DFT results

Pb5MgSe3Te3 (space group P3m1) by r2SCAN → formation energy -0.67 eV/atom
RuCo2NiAl2 (space group P3m1) by r2SCAN → net magnetic moment 0.42 μB/atom